compound; theory; remark; Eb of the adatom relative to the free atom (negative = bound) [eV]
a single Ni adatom on bare InP(110); r2SCAN+rVV10; "this method missed its lab check on metal adatoms; the adatom is metastable, as it's lower once it enters or rearranges the surface; it lies within the top layers, so is no ordinary adatom"; -3.685
single In adatom on the Nb(110) surface; DFT (PBEsol); the same calculation in r2SCAN+rVV10 missed its lab check on metal adatoms; -3.014
a single Cu adatom on Ag(100); DFT (PBEsol); the same calculation in r2SCAN+rVV10 missed its lab check on metal adatoms; -3.053
a single Fe adatom on TiN(111), with a full layer of O in the places of the next N; r2SCAN+rVV10; "this method missed its lab check on metal adatoms; an idealized termination"; -2.915
single Cu adatom on Pt(111) with both in-plane lattice constants reduced by 1.5%; DFT (PBEsol); the same calculation in r2SCAN+rVV10 missed its lab check on metal adatoms; -3.531
Cl/NiAl(110) (single adatom, bare surface); r2SCAN+rVV10; not checked against measurements; -3.403
single Ga adatom on the W(110) surface; DFT (PBEsol); the same calculation in r2SCAN+rVV10 missed its lab check on metal adatoms; -3.874
a single Ta adatom on Al(100); RPBE; "the same calculation in r2SCAN+rVV10 missed its lab check on metal adatoms; the adatom is metastable, as it's lower once it enters or rearranges the surface"; -4.956
single Ta adatom on Rh(111) with both in-plane lattice constants reduced by 1.5%; DFT (PBEsol); the same calculation in r2SCAN+rVV10 missed its lab check on metal adatoms; -8.545
a single Au adatom on Ru(10-10); r2SCAN+rVV10; "this method missed its lab check on metal adatoms; the slab's magnetism may be an artefact"; -4.054
a single Ni adatom on monolayer 1T-PtSe2; rev-vdW-DF2; "the same calculation in r2SCAN+rVV10 missed its lab check on metal adatoms; the program warned about an electronic state"; -2.950
one Ir ad-atom on Ir(111), θ_C = 1/4; DFT (PBEsol); "the same calculation in r2SCAN+rVV10 missed its lab check on metal adatoms; the added element's arrangement is assumed"; -8.522
single O adatom on the Au(111) surface; DFT (PBEsol); not checked against measurements; -3.649
a single Fe adatom on monolayer 1T-ZrS2; HSE06+D3(BJ)//r2SCAN+rVV10; the same calculation in r2SCAN+rVV10 missed its lab check on metal adatoms; -3.010
Fe/RuAl(110) (single adatom, bare surface); r2SCAN+rVV10; "this method missed its lab check on metal adatoms; the program warned about an electronic state; the slab's magnetism may be an artefact"; -4.162
C/NiSi(010) (single adatom, clean surface, Pnma setting with b shortest); r2SCAN+rVV10; "not checked against measurements; the thin slab distorts; the surface is metastable, as it has a lower form"; -6.944
single W atom adsorbed on the Cu(100) surface at 1/4 ML I coverage; RPBE; "the same calculation in r2SCAN+rVV10 missed its lab check on metal adatoms; a lower site may have been missed; the added element's arrangement is assumed"; -3.730
single Ru atom adsorbed on monolayer 1T-PtS2; HSE06+D3(BJ)//r2SCAN+rVV10; "the same calculation in r2SCAN+rVV10 missed its lab check on metal adatoms; the adatom is metastable, as it's lower once it enters or rearranges the surface; functionals disagree on its spin"; -2.845
single Os adatom on the Ti(0001) surface; DFT (PBEsol); "the same calculation in r2SCAN+rVV10 missed its lab check on metal adatoms; the program warned about an electronic state"; -9.066